Computed values

formula & space group & theory & remark & maximum zone-center phonon frequency (no LO-TO splitting) [cm-1] \\
\hline
Na-Zn-Al compound Na2Zn7Al & #115 & SevenNet-0 (machine-learned potential) & without LO-TO splitting & 206 \\
Cd5S2Te3 & #166 & PET-OMAD-S (machine-learned potential) & without LO-TO splitting & 194 \\